| formula | space group | functional | remark | formation energy [eV per atom] |
|---|---|---|---|---|
| trigonal TaSnTiSe6 | P3m1, no. 156 | vdW-DF-C09 | doubtful: it includes the strain energy of another functional's geometry | -0.75 |
| LuZrF6 | Fm-3m | MS0 | - | -3.65 |
| monoclinic RbCsH4P2 | Pm, no. 6 | RPA@r2SCAN | - | -0.34 |
| AuCd-type IrMo | - | r²SCAN | - | -0.34 |